Crystal & Symmetry & System & Theory & Remark & Result \\
\hline
Ta2NbSi6 & C222 & +2% biaxial strain in the (001) plane & PET-OMat-S (machine-learned potential) & - & E(ε) − E(0) 12.32 meV atom⁻¹; average of the two in-plane principal stresses (tension taken as positive) 6.421 GPa \\
Ca$_{3}$SeTe$_{2}$ & P$\bar{6}$m2, hexagonal & - & DFT-r2SCAN & - & length of lattice vector a 4.338 Å; lattice parameter c 11.31 Å; calculated density 4.092 g/cm^3; mean nearest-neighbour (NN) spacing 3.114 Å \\
CaLa$_{2}$S$_{4}$ & I$\bar{4}$2d, tetragonal & under biaxial strain of +1% in the (001) plane & vdW-DF2 & - & harmonic average of the effective mass of holes over crystal directions 0.829 m₀ \\
Mg$_{2}$PtO$_{4}$ & Imma, orthorhombic & -0.75% strain applied along the [001] axis & DFT (LDA) & - & m$_{e}$* 0.71 m₀ \\
LaSi$_{2}$TaO$_{8}$ & I$\bar{4}$m2, tetragonal & - & DFT-HSE06 & - & theoretical E$_{g}$^dir 4.666 eV \\
TaHfS₃Se & #156 & uniaxial strain ∥ [11̄00]: -2.25% & DFT (LDA) & - & mean density of states in a window of roughly ±0.2 eV centred on E$_{F}$ 0.363 states/eV per atom \\
ZnGeS₂ & P4mm & cell parameters taken from ZnSnS₂ & rev-vdW-DF2 & - & Fermi velocity averaged over the Fermi surface 4.435 10⁵ m/s \\
Mg2GeSiO6 & R3 & -1.2% biaxial strain in the (0001) plane & DFT-PBEsol & - & strain along the (0001) plane normal 0.630 % \\
TiGe & P6$_{3}$/mmc, hexagonal & - & MACE-MPA-0 (machine-learned potential) & without LO-TO splitting & highest-frequency Γ mode without LO–TO splitting 282 cm⁻¹ \\
Ti$_{7}$NbC$_{4}$ & R3m, rhombohedral & (10$\bar{1}$0) biaxial strain, ε$_{∥}$ = +2.4%, ε$_{⊥}$ = 0 & GFN1-xTB (tight binding) & - & E(ε) − E(0) 20.42 meV atom⁻¹; average of the two in-plane principal stresses (tension taken as positive) 9.821 GPa \\
ScInAlN$_{3}$ & P3m1, trigonal & under biaxial strain of -1.5% in the (10$\bar{1}$0) plane & DFT-PBE & - & m$_{e}$* 0.53 m₀ \\
Ga5AlAs6 & R3 & - & PET-OMat-S (machine-learned potential) & - & second-order elastic constant C$_{44}$ 32.37 GPa; ν$_{H}$ 0.236; empirically predicted hardness H$_{V}$ 5.791 GPa; v$_{L}$ (polycrystal) 4.806 km s⁻¹; v$_{t}$ (polycrystal) 2.825 km s⁻¹; Debye temperature derived from elastic moduli 324.3 K \\